Simulation summary

DD-PBE0 run on nitrogen incorporated in place of oxygen in a low-density amorphous InGaZnO4 network (mass density 4.75 g/cm³), where the host O had one 1.82 Å bond to Ga and two bonds to In of 2.15 and 2.16 Å (remark: a learned potential made the glass; not checked against measurements, and a related check on crystals missed; a single hole may be bound too weakly; one site in one model) finished: correlation energy U = 1.32 eV